Calculated properties

trigonal scandium tellurate in P321, trigonal
functional: r2SCAN meta-GGA
depth of the in-gap state of the self-trapped hole: 1.92 eV
EST (hole): 0.73 eV
STH level depth on oxygen: 1.92 eV